DFT results

* GaN (gallium mononitride), substitutional manganese on the gallium site paired with substitutional arsenic on the nitrogen site, charge -1, spin 5/2, about C3v symmetry, nucleus: Ga with 4 N at 1.90 to 1.96 Å, 3.23 Å from the atom with the most spin, mean of 6 alike: HSE06 (remark: the isotropic part lacks core polarization) principal ⁶⁹Ga hyperfine value (smallest in size) 11.2 MHz, principal ⁶⁹Ga hyperfine value (middle in size) 11.8 MHz, principal ⁶⁹Ga hyperfine value (largest in size) 13.5 MHz
* monoclinic gallium sesquioxide, substitutional zinc on the gallium site paired with substitutional lithium on the gallium site, charge 0, spin 1/2, on the Ga site with 4 O at a mean 1.84 Å and the Ga site with 4 O at a mean 1.84 Å, about C1 symmetry, nucleus: Ga with 4 O at 1.83 to 1.86 Å, 3.2 Å from the atom with the most spin: HSE06 (remark: the isotropic part lacks core polarization) principal ⁶⁹Ga hyperfine value (smallest in size) -39.8 MHz, principal ⁶⁹Ga hyperfine value (middle in size) -41.2 MHz, principal ⁶⁹Ga hyperfine value (largest in size) -42.4 MHz